Crystal; Case; Method; Remark; Vertical ionization energy [eV]; Adiabatic ionization energy [eV]; Vertical electron affinity [eV]; Adiabatic electron affinity [eV]; Anion vertical detachment energy [eV]
gaseous InHCl; name: chlorohydridoindium; PBE0-D3(BJ)//ωB97X-D3(BJ); not checked against measurements; 8.44; 7.41; 1.63; 2.11; 2.39